{"formula": "FeAl3", "sg": "Cmcm, No. 63", "xc": "r2SCAN", "d ln M/d ln V": 6.77, "B [GPa]": 116}
{"formula": "MgMnPd2", "sg": "P4/mmm, No. 123", "xc": "r2SCAN", "d ln M/d ln V": 0.17, "B [GPa]": 121}